Computed values

At the PBEsol level, HfZr2N [Immm, No. 71] ((001) plane strained biaxially by +0.75%) shows a V/N of 17.8 Å³/atom.

At the HSE12s level, Y3CoTe [P2_1/m, No. 11] (shear strain of +3% between the [010] and [100] directions) shows a computed band gap Eg of 0.00 eV.